Calculated properties

DFT-HSE06 gives LaY4N5 [R-3m] (+2% biaxial strain in the (0001) plane) a calculated band gap of 1.0 eV.
PET-OMat-S (machine-learned potential) gives Sn3Sb2 [Pn-3m] (-1% biaxial strain in the (001) plane) an elastic strain energy of 0.644 meV atom⁻¹ and an average in-plane normal stress (+ tensile, − compressive) of -0.245 GPa.
WC gives HgZnSeTe [P3m1] (remark: doubtful) a Voigt–Reuss–Hill shear modulus of 10.70 GPa, a modulus of elasticity (Hill average) of 30.13 GPa, a single-crystal elastic constant C11 of 65.56 GPa, a single-crystal elastic constant C12 of 47.77 GPa, a single-crystal elastic constant C13 of 41.39 GPa and a single-crystal elastic constant C33 of 104.6 GPa.
rVV10 gives PbSnGe2Se4 [Pm] a minimum first-shell distance around Se of 2.586 angstrom and a longest center-to-vertex distance in the Se coordination polyhedron of 3.537 angstrom.